Simulation summary

We ran HISS on the complex formed by aluminum-site hafnium and the nitrogen vacancy (HfAl–VN) in AlN (net spin moment: 1 μB for charge -1, 0 μB for charge -2) (remark: such values missed their lab check) and found that its Franck–Condon shift d_FC in charge state -1, from the geometry of charge state -2 is 0.70 eV, its electron–phonon coupling strength (Huang–Rhys factor) in charge state -1, from the geometry of charge state -2 is 11, its effective mode energy in charge state -1, one-dimensional -1/-2 configuration coordinate is 52 meV, its Franck–Condon shift d_FC in charge state -2, from the geometry of charge state -1 is 0.68 eV, its electron–phonon coupling strength (Huang–Rhys factor) in charge state -2, from the geometry of charge state -1 is 11 and its effective mode energy in charge state -2, one-dimensional -1/-2 configuration coordinate is 52 meV.
We ran ωB97X-D3(BJ) on the reactant complex of the gas-phase protolysis Hf(NH2)2F2 + NH3 → Hf(NH2)3F + HF (singlet) and found that its H-F bond distance (bond that forms during the reaction) is 2.91 Å and its Mayer bond index of the H-F bond that the reaction creates is 0.00.
We ran LDA on r2SCAN+rVV10 geometries on La in place of Hf paired with a vacancy of O at the 180° domain wall on (110) in polar orthorhombic (Pca21) Hf0.5Zr0.5O2 (with the tetragonal pattern reversed and the polar layers in register, cations ordered in planes that alternate along c, charge +1, defect at (0, 0, 0) and (0.25, -0.25, -0.25) of the non-polar parent's cell, 3-fold O site, one defect per 74 Å² of wall) (remark: not checked against measurements; the defect changes its form as the wall passes; uncorrected for its images' field, which can attract the wall) and found that its absolute energy difference between the two domains is 0.252 eV.
When a Si dangling bond back-bonded to three N atoms near the interface of Si3N4 on the polar faces of Al0.25Ga0.75N (5.1 Å into the amorphous Si3N4 from interface 2, the N face, (000-1), of Al0.25Ga0.75N against Si3N4, total charge 0, reaction: Si-H → bare Si + H on a nearby anion) is calculated with RPBE (remark: one path at one site in one model; not checked against measurements), the forward activation energy is 1.89 eV, the reverse barrier is 0.66 eV and the energy difference between final and initial states, E_f − E_i is 1.24 eV.
When the complex formed by oxygen-site chlorine and fluorine at an interstitial site (Cl_O–F_i) in monoclinic ZrO2 (ground-state configuration in each charge state) is calculated with HSE06 (remark: the supercell may bias an open shell's anisotropy; not checked against measurements), the sensitivity of the defect formation energy to biaxial tensile strain in the (001) plane, charge state -1, electron chemical potential at the VBM is -194 meV/% and the dE^f/dε under [100] uniaxial tension, charge state -1, E_F = E_V is -45 meV/%.
We ran PBEsol on HSE06 geometries on the complex formed by a substitutional tin atom and a substitutional tellurium atom (SnSi–TeSi) in Si (charge +1, spin 1/2, about C3v symmetry, nucleus: Sn with 3 Si at 2.51 to 2.52 Å and 1 Te at 2.83 Å, part of the defect, 4.35 Å from the atom with the most spin) (remark: probably depends on the cell's size) and found that its spin-up minus spin-down electron count in the atom's Voronoi cell is 0.037 electrons.
We ran r2SCAN+rVV10 on NO on fluorinated r-SnO2(110) with terminal and bridging F densities of 4.7 and 4.7 nm⁻² (adsorbed without dissociation, 0.78/nm²) (remark: not checked against measurements; the gap nearly closes, so it's sensitive to the cell and method; depends on the slab's thickness) and found that its binding energy to the surface (negative if bound) is -0.64 eV.
When the etch step Cl2(g) → Cl (on a further Ge) + Cl (on a further Ge), with the surface's Ge-Ge and Ge-Ge parted, and Ge-F formed (the first reaction of Cl2 near the Ge-Ge back bond of (*Ge)GeF3; once the site has reacted with 2 F2) on Ge(111) with one F bonded to every outermost Ge atom (1.25 nm^2 surface supercell) is calculated with transition-state theory on HSE06-D3(BJ)//r2SCAN+rVV10 (remark: r2SCAN+rVV10 missed its lab check on barriers; an adsorbed atom starts beneath the surface; another bond may react more easily), the base-10 logarithm of the forward rate per unoccupied site in s⁻¹, from the gas at 1 Torr, 25 °C is -16.9, the base-10 logarithm of the forward rate per unoccupied site in s⁻¹, from the gas at 1 Torr, 250 °C is -8.6, the base-10 logarithm of the forward rate per unoccupied site in s⁻¹, from the gas at 1 Torr, 600 °C is -4.0, the lg(k/s⁻¹) at 25 °C, reactant already adsorbed is -8.8 and the lg(k/s⁻¹) at 250 °C, reactant already adsorbed is 0.3.
We ran r2SCAN+rVV10 on bare GaAs(110) following hydrogen adsorption, 5.9 × 10¹⁴ cm⁻² H added (1.35 nm^2 surface supercell) (remark: from a provisional projection) and found that its initial-state average ICOHP of the back bonds to Ga left unbroken, for surface As that gains 1 added H neighbors is -5.25 eV and its average As-Ga back-bond ICOHP after surface modification (unbroken bonds, surface As with 1 added H) is -4.91 eV.
We ran r2SCAN+rVV10 on a parallel bilayer of MoSi2N4 with its upper layer shifted 5/12 of the cell's long diagonal from AbBcBbA AbBcBbA stacking (under a vertical pressure of 4 GPa, sites lettered from the bottom, anions in capitals, AbBcBbA BcCaCcB is at 1/3) (remark: not checked against measurements) and found that its energy (enthalpy) relative to AbBcBbA BcCaCcB stacking is 13.92 meV per unit cell, its van der Waals gap (distance between facing atomic planes) is 2.776 Å and its potential step (top vacuum minus bottom vacuum) is 164.3 mV.
When P on Si's site next to Ti on Hf's site in HfSiO4 [I41/amd] (charge -1, spin 1, about Cs symmetry, nucleus: O with 1 P at 1.51 Å and 1 Hf at 2.13 Å, 2.73 Å from the atom with the most spin) is calculated with HSE06, the isotropic ¹⁷O hyperfine constant A_iso is -13.8 MHz, the electron–nuclear dipolar coupling constant T for ¹⁷O (A∥ = A_iso + 2T) is -1.18 MHz, the ¹⁷O quadrupolar coupling constant C_Q is -6.09 MHz, the quadrupolar asymmetry parameter η_Q is 0.16, the spin-up minus spin-down electron count in the atom's Voronoi cell is 0.026 electrons and the PAW-sphere s spin population of the atom is 0.003 electrons.
We ran PBEsol ΔSCF on r2SCAN+rVV10 geometries on a C atom (in C8H20N2Si; bonded to 3 H and C; one of 4 alike) of reacted SiH2(NEt2)2 (split into C8H20N2Si (on Ir) and 2 × H (on Ir)) on clean Ir(111) surface (θ = 0.63 nm⁻²) (remark: its lab check passed, but had no case like this; other products may be lower; a charge-transfer final state, so the main line may lie higher) and found that its C 1s binding energy (referenced to the Fermi level, calibrated to one measured line) is 284.75 eV.
When the complex formed by zinc-site copper and zinc-site lithium (CuZn–LiZn) in ZnO (charge 0, spin 1, about Cs symmetry, nucleus: Cu with 4 O at 1.85 to 1.92 Å, part of the defect and with the most spin) is calculated with DD-PBE0 on HSE06 geometries, the spin-up minus spin-down electron count in the atom's Voronoi cell is 0.990 electrons.
When the gas-phase dissociative ionization e⁻ + MgCp(vinyl) → Mg(vinyl)⁺ + Cp + 2 e⁻ is calculated with ωB97M-V//ωB97X-D3(BJ) (remark: not checked against measurements), the thermodynamic threshold energy at 0 K is 10.29 eV.
We ran HSE06 on Li on In's site in InAlP2 [P-4m2] (remark: this charge state isn't settled) and found that its distance between Li and its nearest neighbor P in the +4 charge state is 2.54 Å and its Δr(Li) from the lattice site, q = +4 is 2.48 Å.
We ran r2SCAN with a full core hole on an O atom (neighbours Ga at 1.91 Å (which has 4 O), Zn at 2.08 Å (5 O), In at 2.16 Å (6 O), In at 2.16 Å (5 O)) in amorphous InGaZnO4 with a low mass density of 5.24 g cm⁻³ (no defects, quench #6, broadening = 1 eV, energy calibrated to expt. ZnO peak) (remark: not checked against measurements; a learned potential made the glass) and found that its oxygen K-edge photoabsorption cross section at peak 1 of 4 is 0.87 Mb, its cross section at the 2nd of 4 maxima in the O K-edge NEXAFS is 0.83 Mb, its oxygen K-edge X-ray absorption cross section at peak 3 of 4 is 0.84 Mb and its σ_abs at the 4th of 4 O K-edge maxima is 0.35 Mb.